DFT results

DFT-PBEsol gives orthorhombic nickel monosilicide (Pmmn) (+2.4% uniaxial strain along [010]) a distance from nickel to the furthest atom in its first coordination sphere of 2.654 Å and a mean lateral strain ε_lat of -1.208 %.
r2SCAN+rVV10+SOC predicts that PdPtGeSi (Pm) has a total density of states (TDOS) at E_F of 0.250 states/eV per atom.